First-principles data

amorphous Ga2O3, O atom (of a hydroxyl; neighbours Ga at 1.89 Å (which has 4 O), Ga at 2.05 Å (5 O); H at 0.985 Å; 0.99 Å from the defect) at interstitial H (charge -1; as a hydroxyl; nearest metals Ga at 2.3 Å, Ga at 2.3 Å, Ga at 2.4 Å, Ga at 2.5 Å and Ga at 2.9 Å) by HSE06 ΔSCF on r²SCAN geometries (remark: a learned potential made the glass; metals trap two of the electrons; includes a lasting rearrangement of the glass; without the cell's charged background, about 0.2 eV higher per unit of positive charge) → O 1s binding energy relative to the average for oxygen in the defect-free film 0.99 eV
amorphous InGaZnO4, In atom (with a share of the trapped electrons; neighbours O at 2.17, 2.18, 2.23 and 2.28 Å; nearest metal In at 2.90 Å; 1.86 Å from the defect) at an O vacancy holding one H (charge -1; as H on metal; the missing O was bonded to 2 In and 1 Zn; nearest metals In at 1.8 Å, In at 1.9 Å, Zn at 2.2 Å, Ga at 2.8 Å and Ga at 3.0 Å) by DFT (r2SCAN) (remark: a learned potential made the glass; the structure isn't a minimum in HSE06; it may ionize in a larger cell; metals trap two of the electrons, and in HSE06 such forms are almost never as stable as charge +1) → change in s-orbital occupation in the atomic sphere relative to the same atom in the defect-free structure 0.09
anionic HF₂⁻ cleavage of the Si–O bond in Si(CH₃)₂–O of the cyclic organosilicate low-k model Si(CH₃)₂O(SiH₂O)₃, aqueous, explicit solvation by 3 further H2O, 1 mol dm⁻³ etchant, by an associative mechanism by B3LYP-D4/C-PCM (remark: this method missed its lab check) → Gibbs free energy rise ΔG (25 °C, between the two barrier-defining points of ωB97M-V) 82.9 kJ mol⁻¹
aqueous species Cd(C₄H₅O₆)(H₂O)₆⁺, capped trigonal prismatic, singlet, ligand bound by 1 carboxyl O, protonated at alcohol O ×2 and carboxyl O; ligand, in any protonation state: L-tartrate by B3LYP-D4/C-PCM with no outer waters → maximum harmonic vibrational wavenumber 3834 1/cm